r2SCAN ΔSCF on r2SCAN+rVV10 geometries run on clean Si-Co-Si trilayer-terminated CoSi₂(111), Si atom (bonded to 2 N and 2 C) of intact adsorbed SiMe2(NMe2)2, 0.91 nm⁻² coverage (remark: its lab check passed, but had no case like this; the hole is probably overscreened in this small cell) finished: Si 2p3/2 XPS peak position on a Fermi-referenced binding-energy scale calibrated with one measured line = 102.41 eV, binding energy offset of the silicon 2p3/2 photoemission peak from the substrate's own peak = 3.02 eV, final-state (screening) contribution to the Si 2p3/2 binding energy shift from the substrate line = 1.40 eV
RPBE//rev-vdW-DF2 run on CHC* → CH* + C* step on the tetragonal WSi₂(112) surface with Si termination (remark: a much lower path may exist) finished: forward activation barrier from the adsorbed reactant = 2.09 eV
rev-vdW-DF2 run on decomposition of surface-bound HCO to surface-bound CO and hydrogen adatom on Mo(111) (remark: not checked against measurements) finished: ΔrE for separately adsorbed species = -0.59 eV
transition-state theory on optB88-vdW//r2SCAN+rVV10 run on a-SiO₂ slab with 4.1 surface OH per nm², reaction O-[C6H15Si]* + MoO2Cl2 → O-MoOCl2(O[C6H15Si])* at a full inhibitor layer of butyl(dimethylamino)dimethylsilane (bound by SiMe2(nBu)(NMe2) + H* → SiC6H15* + C2H7N; 2.1 per nm²), 1.45 nm² surface unit cell, gas-phase pressure of 10 Pa (remark: not checked against measurements; one patch of a glass that a learned potential made; the slab has a lower form; with estimated vibrations) finished: log10 of the forward rate constant from the adsorbed state (s⁻¹) at 400 °C = -1.8
r²SCAN run on Al-doped antipolar orthorhombic Pbca HfO₂ with 6.25% Al on the cation sites and 1.56% charge-compensating O vacancies on the O sites, 0% biaxial strain relative to the polar phase's (111) plane, lowest-energy orientation for this phase, one Hf₃₀Al₂O₆₃ SQS cell (remark: not checked against measurements) finished: pseudocubic short-axis length = 4.997 Å, intermediate edge length of the pseudocubic cell = 5.035 Å, longest pseudocubic lattice constant = 5.212 Å
r2SCAN molecular dynamics run on initially clean Si(100)-p(2×2) (asymmetric dimers) with 6.8 HF/nm² added, recoil ejection of SiF3 from the surface, SiF₃ group with 1 Si–Si back-bond and its Si at 1.17 Å below the outermost atom, launched as a whole with 4.895 eV along the outward normal, 1.18 nm² surface cell, T = 0 K, single trajectory finished: net potential-energy increase ΔEp after 16.3 fs = 0.65 eV, net potential-energy increase ΔEp after 34.3 fs = 1.51 eV, net potential-energy increase ΔEp after 53.8 fs = 2.41 eV, net potential-energy increase ΔEp after 82.3 fs = 3.42 eV, net potential-energy increase ΔEp after 122.8 fs = 3.91 eV
RPBE//rev-vdW-DF2 run on step in which adsorbed NiCl₂ and adsorbed H react to give adsorbed NiCl and adsorbed HCl on Al/Ni-terminated NiAl(110) (remark: this method puts whole depositions too far uphill) finished: ΔrE for separately adsorbed species = 1.00 eV
LAK on r2SCAN geometries run on amorphous multicomponent oxide with In, Ga and Zn cations in a mole ratio of 1:1:4, In atom (bonded to 4 O; 3.43 Å from the defect) at an O vacancy (charge 0; the missing O was bonded to 4 Zn; nearest metals Zn at 1.7 Å, Zn at 1.8 Å, Zn at 2.0 Å, Zn at 2.1 Å and Zn at 2.8 Å) (remark: such values missed their lab check, which had only other elements; a learned potential made the glass) finished: QCC C_Q for In-115 = -169 MHz